* Ir(111) (clean surface), C atom (bonded to 3 H and C; C-C 1.51 Å) of intact adsorbed acetylacetone (enol), surface coverage 0.98 nm⁻²: PBEsol ΔSCF on r2SCAN+rVV10 geometries (remark: its lab check passed, but had no case like this) C 1s core-level binding energy (CLBE, Fermi-level reference, aligned to one measured peak) 284.09 eV
* gaseous 1-dimethylamino-2-propanol (Hdmap), C atom (bonded to 2 H, N and C), in the isolated-molecule limit: PBEsol ΔSCF on r2SCAN+rVV10 geometries C 1s binding energy (referenced to the vacuum level, calibrated to one measured line) 291.27 eV, EB(C 1s) − EB(C 1s of C bonded to 4 H in gas-phase CH4) 0.43 eV
* Mo(110)-(2×1) with 0.5 ML of O in threefold hollow sites, C atom (in C5HF6O2; bonded to 3 F and C; one of 2 alike) of reacted hexafluoroacetylacetone (enol) (split into C5HF6O2 (on Mo) and H (on O)), surface coverage 0.89 nm⁻²: RPBE ΔSCF on r2SCAN+rVV10 geometries (remark: its lab check passed, but had no case like this; other products may be lower) C 1s core-level binding energy (CLBE, Fermi-level reference, aligned to one measured peak) 290.96 eV
* amorphous SiO2 surface at a coverage of 4.1 F atoms per nm², C atom (in C2H4O; bonded to 3 H and C) of reacted MeCHO (inserted into a surface Si-O bond), surface coverage 0.69 nm⁻²: PBEsol ΔSCF on r2SCAN+rVV10 geometries (remark: its lab check passed, but had no case like this; one small patch, and a learned potential made the glass; the surface is metastable, as it has a lower form; other products may be lower) EB(C 1s) (adsorbate-free surface E_vac = 0, calibrated to one experimental line) 290.59 eV
* bare Pnma-NiSi(010) (shortest cell edge along b), C atom (bonded to H, N and C) of intact adsorbed pyridine, surface coverage 0.89 nm⁻²: PBEsol ΔSCF on r2SCAN+rVV10 geometries (remark: its lab check passed, but had no case like this; the thin slab distorts; the surface is metastable, as it has a lower form) C 1s core-level binding energy (CLBE, Fermi-level reference, aligned to one measured peak) 285.07 eV
* am-Al2O3 with a surface OH concentration of 7.2 per nm², C atom (in C3H7Cl2Si; bonded to 3 H and C) of reacted Si(nPr)Cl3 (split into C3H7Cl2Si (on O) and Cl (with no bond to the surface)), surface coverage 0.90 nm⁻²: r2SCAN ΔSCF on r2SCAN+rVV10 geometries (remark: its lab check passed, but had no case like this; one small patch, and a learned potential made the glass; the surface is metastable, as it has a lower form; other products may be lower) EB(C 1s) (adsorbate-free surface E_vac = 0, calibrated to one experimental line) 289.85 eV
* gaseous 2,3-dimethyl-1,3-butadiene (dmbd), C atom (bonded to 3 C; one of 2 alike), isolated molecule: r2SCAN ΔSCF on r2SCAN+rVV10 geometries C 1s binding energy (referenced to the vacuum level, calibrated to one measured line) 290.65 eV, EB(C 1s) − EB(C 1s of C bonded to 4 H in gas-phase CH4) -0.19 eV, C 1s initial-state shift vs. C bound to 4 H in CH4(g) 0.99 eV, electronic relaxation part of the carbon 1s XPS shift, referenced to C attached to 4 H in CH4 vapour -1.18 eV
* bare Rh(111), C atom (in C6H18N3Si; bonded to 3 H and N; C-N 1.47 Å; one of 5 alike) of reacted SiH(NMe2)3 (split into C6H18N3Si (on Rh) and H (on Rh)), coverage 1.01 per nm²: r2SCAN ΔSCF on r2SCAN+rVV10 geometries (remark: its lab check passed, but had no case like this; other products may be lower) C 1s core-level binding energy (CLBE, Fermi-level reference, aligned to one measured peak) 285.52 eV
* adsorbate-free Si(100) with buckled Si-Si dimers in a p(2×2) arrangement, C atom (bonded to O and 2 C, and to Si of the surface) of intact adsorbed acetylacetone (enol), surface coverage 0.85 nm⁻²: PBEsol ΔSCF on r2SCAN+rVV10 geometries (remark: at best metastable, as a reacted form is lower) EB(C 1s) (adsorbate-free surface E_vac = 0, calibrated to one experimental line) 290.70 eV
* am-HfO2 with a surface OH concentration of 6.7 per nm², C atom (bonded to 3 H and Si; one of 3 alike) of intact adsorbed SiMe3(NMe2), surface coverage 0.84 nm⁻²: HSE06 ΔSCF on r2SCAN+rVV10 geometries (remark: its lab check passed, but had no case like this; one small patch, and a learned potential made the glass) EB(C 1s) (adsorbate-free surface E_vac = 0, calibrated to one experimental line) 289.10 eV
* clean (100) surface of MgO, C atom (bonded to 3 H and N; one of 6 alike) of intact adsorbed ZrCp(NMe2)3, surface coverage 0.71 nm⁻²: r2SCAN ΔSCF on r2SCAN+rVV10 geometries (remark: its lab check passed, but had no case like this; a bond of the surface opens) EB(C 1s) (adsorbate-free surface E_vac = 0, calibrated to one experimental line) 290.01 eV
* β-Si3N4(0001) surface with 6.0 NH2 and 6.0 NH groups per nm², C atom (in C5MoO5; bonded to O and Mo; C-O 1.15 Å, C-Mo 2.04 Å; one of 4 alike) of the adsorbed product of the step Mo(CO)6 → Mo(CO)5* + CO, surface coverage 0.67 nm⁻²: PBEsol ΔSCF on r2SCAN+rVV10 geometries (remark: its lab check passed, but had no case like this; the product may have lower forms) EB(C 1s) (adsorbate-free surface E_vac = 0, calibrated to one experimental line) 290.83 eV
* gaseous ethyldimethylamine (NEtMe2), C atom (bonded to 2 H, N and C), isolated molecule: PBEsol ΔSCF on r2SCAN+rVV10 geometries C 1s binding energy (referenced to the vacuum level, calibrated to one measured line) 291.26 eV, EB(C 1s) − EB(C 1s of C bonded to 4 H in gas-phase CH4) 0.42 eV
* bare Ru(0001), C atom (in C10H10ClHf; bonded to H, 2 C and Hf; one of 8 alike) of reacted HfCp2Cl2 (split into C10H10ClHf (on Ru) and Cl (on Ru)), coverage 0.99 per nm²: r2SCAN ΔSCF on r2SCAN+rVV10 geometries (remark: its lab check passed, but had no case like this; other products may be lower; a charge-transfer final state, so the main line may lie higher) C 1s core-level binding energy (CLBE, Fermi-level reference, aligned to one measured peak) 284.78 eV
* clean (110) surface of RuAl, C atom (in C8H10O2Ru; bonded to 2 H, C and Ru; one of 2 alike) of reacted tricarbonyl(2,3-dimethylbutadiene)ruthenium (split into C8H10O2Ru (on Al and Ru) and CO (on Ru)), surface coverage 1.00 nm⁻²: RPBE ΔSCF on r2SCAN+rVV10 geometries (remark: its lab check passed, but had no case like this; other products may be lower; a charge-transfer final state, so the main line may lie higher) C 1s core-level binding energy (CLBE, Fermi-level reference, aligned to one measured peak) 283.41 eV
* gaseous dimethoxydimethylsilane (SiMe2(OMe)2), C atom (bonded to 3 H and Si; one of 2 alike), isolated molecule: PBEsol ΔSCF on r2SCAN+rVV10 geometries C 1s binding energy (referenced to the vacuum level, calibrated to one measured line) 289.98 eV, EB(C 1s) − EB(C 1s of C bonded to 4 H in gas-phase CH4) -0.86 eV
* gaseous 2,4-dimethyl-1,3-pentadiene (Hdmpd), C atom (bonded to 3 C; the higher in binding energy of 2 such), in the isolated-molecule limit: PBEsol ΔSCF on r2SCAN+rVV10 geometries C 1s binding energy (referenced to the vacuum level, calibrated to one measured line) 290.57 eV, EB(C 1s) − EB(C 1s of C bonded to 4 H in gas-phase CH4) -0.27 eV
* ZrO2(-111) (monoclinic, hydroxylated, bridging OH at 4.5 nm⁻²), C atom (in C11H24HfN3; bonded to 3 H and N; one of 6 alike) of reacted HfCp(NMe2)3 (turned into C11H24HfN3 (with H from the slab, on O)), surface coverage 0.75 nm⁻²: r2SCAN ΔSCF on r2SCAN+rVV10 geometries (remark: its lab check passed, but had no case like this; other products may be lower) EB(C 1s) (adsorbate-free surface E_vac = 0, calibrated to one experimental line) 290.05 eV
* clean (100) surface of TiN, C atom (bonded to H, 2 C and Zr; one of 5 alike) of intact adsorbed ZrCp(NMe2)3, surface coverage 0.86 nm⁻²: PBEsol ΔSCF on r2SCAN+rVV10 geometries (remark: its lab check passed, but had no case like this; the hole is probably overscreened in this small cell; a charge-transfer final state, so the main line may lie higher) C 1s core-level binding energy (CLBE, Fermi-level reference, aligned to one measured peak) 285.39 eV
* gaseous bis(tert-butylimido)bis(dimethylamido)molybdenum (Mo(NtBu)2(NMe2)2), C atom (bonded to 3 H and N; one of 4 alike), isolated molecule: r2SCAN ΔSCF on r2SCAN+rVV10 geometries (remark: its lab check passed, but lacked some of these elements) C 1s binding energy (referenced to the vacuum level, calibrated to one measured line) 290.76 eV, EB(C 1s) − EB(C 1s of C bonded to 4 H in gas-phase CH4) -0.08 eV, C 1s initial-state shift vs. C bound to 4 H in CH4(g) 0.95 eV, electronic relaxation part of the carbon 1s XPS shift, referenced to C attached to 4 H in CH4 vapour -1.03 eV
* am-InGaZnO4 with a surface OH concentration of 6.9 per nm², C atom (bonded to 3 H and N; one of 8 alike) of intact adsorbed Sn(NMe2)4, surface coverage 0.86 nm⁻²: PBEsol ΔSCF on r2SCAN+rVV10 geometries (remark: its lab check passed, but had no case like this; one small patch, and a learned potential made the glass; the surface is metastable, as it has a lower form; at best metastable, as a reacted form is lower) EB(C 1s) (adsorbate-free surface E_vac = 0, calibrated to one experimental line) 290.43 eV
* clean (110) surface of InP, C atom (bonded to 2 H, O and C) of intact adsorbed EtOH, surface coverage 0.68 nm⁻²: r2SCAN ΔSCF on r2SCAN+rVV10 geometries (remark: its lab check passed, but had no case like this) EB(C 1s) (adsorbate-free surface E_vac = 0, calibrated to one experimental line) 291.79 eV
* (111)-oriented CoSi2 with a bare surface ending in the atomic planes Si, Co, Si, C atom (bonded to 3 H and N; one of 8 alike) of intact adsorbed Ti(NMe2)4, surface coverage 0.91 nm⁻²: RPBE ΔSCF on r2SCAN+rVV10 geometries (remark: its lab check passed, but had no case like this) C 1s core-level binding energy (CLBE, Fermi-level reference, aligned to one measured peak) 285.39 eV
* W(110) (clean surface), C atom (in C5H15N2Si; bonded to 3 H and Si, and to W of the surface) of reacted SiMe2(NMe2)2 (split into C5H15N2Si (on W) and CH3 (on W)), surface coverage 0.88 nm⁻²: r2SCAN ΔSCF on r2SCAN+rVV10 geometries (remark: its lab check passed, but had no case like this; other products may be lower) C 1s core-level binding energy (CLBE, Fermi-level reference, aligned to one measured peak) 283.96 eV
* clean (110) surface of NiAl, C atom (bonded to 3 H and N; one of 3 alike) of intact adsorbed AlH3(NMe3), surface coverage 1.08 nm⁻²: r2SCAN ΔSCF on r2SCAN+rVV10 geometries (remark: its lab check passed, but had no case like this; the hole is probably overscreened in this small cell; a charge-transfer final state, so the main line may lie higher) C 1s core-level binding energy (CLBE, Fermi-level reference, aligned to one measured peak) 287.24 eV